Calculated properties

compound	symmetry	functional	bulk modulus B0 [GPa]
GeSn	Fm-3m, No. 225	LDA	71
CsCl-type FeTi	-	EAM (force field)	141
RuNiAl2	P4/mmm	MACE-MPA-0 (machine-learned potential)	176
HgSe2Zn	P3m1, No. 156	PBE	48